Calculated properties

amorphous InGaZnO4 of low density (5.24 g/cm³), O atom (neighbours Ga at 1.94 Å (which has 5 O), Zn at 1.97 Å (4 O), Zn at 2.09 Å (4 O), In at 2.16 Å (5 O)), defect-free, quenched sample 1, 1 eV broadening, energy scale calibrated to ZnO's measured peak | r2SCAN with half a core hole (remark: not checked against measurements; a learned potential made the glass) | O K-edge XANES peak height (absolute cross section, peak 1 of 3): 1.23 Mb | σ_abs at O K-edge peak 2 of 3: 0.85 Mb | O K-edge absorption cross section at the 3rd of 3 peaks: 1.12 Mb